Compound & Case & Theory & Remark & 0 K thermochemical threshold energy [eV] \\
\hline
the gas-phase ion-pair formation e⁻ + Ta(SiMe3)F4 → Ta(SiMe3)F3⁺ + F⁻ + e⁻ & - & r2SCAN-D4//ωB97X-D3(BJ) & not checked against measurements & 9.42 \\
gas-phase dissociative ionization e⁻ + Ti(vinyl)4 → Ti(vinyl)3⁺ + C2H3 + 2 e⁻ & - & ωB97M-V//ωB97X-D3(BJ) & not checked against measurements & 8.75 \\
gas-phase electron-impact dissociative ionization e + CF$_3$OCF$_3$ → CF$_3$OCF$_2$⁺ + F + 2e & parent molecule: bis(trifluoromethyl) ether & r2SCAN-D4//ωB97X-D3(BJ) & - & 13.38 \\
the gas-phase ion-pair formation e⁻ + CuCl(CO) → CuCl⁻ + CO⁺ + e⁻ & - & ωB97M-V//ωB97X-D3(BJ) & not checked against measurements & 14.54 \\
the gas-phase dissociative ionization e⁻ + GeCl3 → GeCl2⁺ + Cl + 2 e⁻ & - & PBE0-D3(BJ)//ωB97X-D3(BJ) & not checked against measurements & 12.06 \\
gas-phase electron-impact dissociative ionization e + SiF$_2$I → SiFI⁺ + F + 2e & - & ωB97M-V//ωB97X-D3(BJ) & not checked against measurements & 13.98 \\
dissociative electron attachment to gas-phase Rh(NH$_2$)(OAc)$_2$ forming NH$_2$⁻ and Rh(OAc)$_2$ & - & r2SCAN-D4//ωB97X-D3(BJ) & not checked against measurements & 1.54 \\
the gas-phase dissociative ionization e⁻ + InH2(OH2) → InH(OH2)⁺ + H + 2 e⁻ & - & r2SCAN-D4//ωB97X-D3(BJ) & not checked against measurements & 8.72 \\
gas-phase electron-impact dissociative ionization e + SiH(NCO) → Si(NCO)⁺ + H + 2e & - & B2GP-PLYP-D3(BJ)//ωB97X-D3(BJ) & not checked against measurements & 9.88 \\
gas-phase dissociative electron attachment e⁻ + ZnEt(NCO) → Zn(NCO) + C2H5⁻ & - & ωB97M-V//ωB97X-D3(BJ) & not checked against measurements & 3.33 \\
dissociative attachment process e + RuCl2(OH) → Cl + RuCl(OH)⁻ in the gas phase & - & PBE0-D3(BJ)//ωB97X-D3(BJ) & not checked against measurements; a ground state's spin is unsure & 0.81 \\
the gas-phase ion-pair formation e⁻ + TeI → Te⁺ + I⁻ + e⁻ & - & ωB97M-V//ωB97X-D3(BJ) & not checked against measurements & 7.76 \\
dissociative (e,2e) ionization of gas-phase BF(NH$_2$)$_2$ to NH$_2$⁺ and neutral BF(NH$_2$) & - & CCSD(T)//ωB97X-D3(BJ) & not checked against measurements & 16.67 \\
the gas-phase dissociative ionization e⁻ + NiCl2(C2H4) → NiCl2 + C2H4⁺ + 2 e⁻ & - & CCSD(T)//ωB97X-D3(BJ) & not checked against measurements & 11.11 \\
the gas-phase dissociative ionization e⁻ + InCl3(NMe3) → InCl2(NMe3)⁺ + Cl + 2 e⁻ & - & B2GP-PLYP-D3(BJ)//ωB97X-D3(BJ) & not checked against measurements & 10.74 \\
gas-phase dissociative ionization e⁻ + Ta(NtBu)(NH2)2 → Ta(NtBu)(NH2)⁺ + NH2 + 2 e⁻ & - & r2SCAN-D4//ωB97X-D3(BJ) & not checked against measurements & 10.65 \\
gas-phase negative ion formation via e⁻ + HfF$_2$ → HfF⁻ + F & - & B2GP-PLYP-D3(BJ)//ωB97X-D3(BJ) & not checked against measurements; the spin-orbit correction may lower a closed shell slightly too much & 6.71 \\
the gas-phase ion-pair formation e⁻ + Mo(PF3)5 → Mo(PF3)4⁺ + PF3⁻ + e⁻ & - & PBE0-D3(BJ)//ωB97X-D3(BJ) & not checked against measurements & 10.14 \\
gas-phase dissociative electron attachment e⁻ + AlMe2(SiCl3) → AlMe2 + SiCl3⁻ & - & PBE0-D3(BJ)//ωB97X-D3(BJ) & not checked against measurements & 0.28 \\
gas-phase DEA reaction SnHBr$_3$ + e⁻ → SnBr$_3$ + H⁻ & - & CCSD(T)//ωB97X-D3(BJ) & not checked against measurements & 2.14 \\
gas-phase WF$_5$⁺ production via e⁻ + W(CF$_3$)F$_5$ → WF$_5$⁺ + CF$_3$ + 2e⁻ & - & r2SCAN-D4//ωB97X-D3(BJ) & not checked against measurements & 10.67 \\
gas-phase ion-pair formation e⁻ + Zr(NMe2)2(OH) → Zr(NMe2)2⁺ + OH⁻ + e⁻ & - & PBE0-D3(BJ)//ωB97X-D3(BJ) & not checked against measurements & 9.32 \\
gas-phase dissociative ionization e⁻ + GaMe2(OMe) → GaMe2 + OCH3⁺ (rearranged) + 2 e⁻ & - & PBE0-D3(BJ)//ωB97X-D3(BJ) & not checked against measurements & 11.22 \\
gas-phase dissociative ionization e⁻ + AlCpH2 → AlCpH⁺ + H + 2 e⁻ & - & ωB97M-V//ωB97X-D3(BJ) & not checked against measurements & 8.64 \\
gas-phase electron-impact dissociative ionization e + PtO(OH) → Pt(OH)⁺ + O + 2e & - & CCSD(T)//ωB97X-D3(BJ) & not checked against measurements; a large triples correction; spin-contaminated & 13.76 \\
gas-phase dissociative electron attachment e⁻ + Et2S → CH3CH2SCH2⁻ + CH3 & parent molecule: diethyl sulfide & ωB97M-V//ωB97X-D3(BJ) & not checked against measurements & 2.88 \\
dissociative electron attachment to gas-phase Sc(NH$_2$)$_2$ forming NH$_2$⁻ and Sc(NH$_2$) & - & PBE0-D3(BJ)//ωB97X-D3(BJ) & not checked against measurements & 3.38 \\
the gas-phase dissociative electron attachment e⁻ + InHCl2 → InCl2 + H⁻ & - & r2SCAN-D4//ωB97X-D3(BJ) & not checked against measurements & 2.05 \\
the gas-phase dissociative electron attachment e⁻ + TaF4(OtBu) → TaF4 + OtBu⁻ & - & B2GP-PLYP-D3(BJ)//ωB97X-D3(BJ) & not checked against measurements & 3.18 \\
the gas-phase dissociative ionization e⁻ + α-terpinene → C9H13⁺ (SMILES C[CH]C1=CC=C(C)CC1) + CH3 + 2 e⁻ & parent molecule: 1-isopropyl-4-methyl-1,3-cyclohexadiene & CCSD(T)//ωB97X-D3(BJ) & - & 9.26 \\
gas-phase dissociative ionization e⁻ + CH2tBu → tBu⁺ + CH2 + 2 e⁻ & parent molecule: neopentyl radical & CCSD(T)//ωB97X-D3(BJ) & not checked against measurements & 10.86 \\
gas-phase dissociative ionization e⁻ + Me-amd → CH3NCCH3⁺ + NMe + 2 e⁻ & parent molecule: the neutral radical of the N,N'-dimethylacetamidinato ligand & B2GP-PLYP-D3(BJ)//ωB97X-D3(BJ) & not checked against measurements & 8.77 \\